Simulation summary

compound & space group & case & functional & remark & result \\
\hline
Mo (molybdenum) & Im3̄m, no. 229 & adsorbed Br* on the (110) facet, unreconstructed, with the step along [1-11], on the vicinal (5 4 -1) surface with terraces 11.5 Å wide, one Br per 8.1 Å of step, with Br at the step, bonded to 2 Mo of the step's edge and 1 Mo of the terrace & GGA-PBEsol & converged only to about 0.04 eV & change in the work function from the clean surface's -0.05 eV \\
hydroxyl-terminated monoclinic ZrO₂(001) with 7.5 bridging OH/nm², loaded with 0.9 HF/nm² & - & reaction HF(g) → HF(surface, split or whole), 1.07 nm² cell & RPA@PBEsol//r2SCAN+rVV10 & not checked against measurements & mean reaction energy (from zero up to this coverage) -1.33 eV \\